Calculated properties

According to r2SCAN+rVV10, the (100) surface of Co3PtPd2 (space group C2/m) (5.5 Å film) has an electron work function of 4.69 eV.
According to HSE06, an atomically thin sheet of CoSeS (space group P3m1, No. 156) (3 layers thick) (remark: doubtful) has an electron work function of 5.97 eV.
According to PBEsol, a (100) film of Ti2C (about 10 Å thick, with Ta for the outermost Ti) has an electron work function of 3.57 eV.
At the HISS level, the (001) surface of WRu12 (space group Im-3) (7.1 Å film) shows an electron work function of 4.88 eV.
According to rev-vdW-DF2, a (110) film of HfTiNbSn (about 12 Å thick) has an electron work function of 4.66 eV.
At the r2SCAN level, the (110) facet of zircon-type LuCrO4 (d_slab = 7.4 Å) shows an electron work function of 5.20 eV.
At the PBEsol level, the (110) surface of Zr2AuAg (space group P4mm) (7.4 Å film) shows an electron work function of 4.15 eV.
According to SOGGA, the (100) facet of Pd3Se2 (space group Cmcm, No. 63) (d_slab = 7.1 Å) has an electron work function of 4.88 eV.
At the r2SCAN level, the (001) facet of Ni5SnAs2 (space group Immm, No. 71) (d_slab = 5.6 Å) shows an electron work function of 5.13 eV.
At the HSE06 level, the (110) facet of Hf2RhZn (space group P4/mmm, No. 123) (d_slab = 4.6 Å) shows an electron work function of 4.30 eV.
According to GAM, the (001) facet of Ti5WRu6 (space group Immm, No. 71) (d_slab = 12.9 Å) has an electron work function of 4.27 eV.
According to HSE06, the (110) facet of HfZr2TiN4 (space group P4mm, No. 99) (d_slab = 9.0 Å) has an electron work function of 1.90 eV.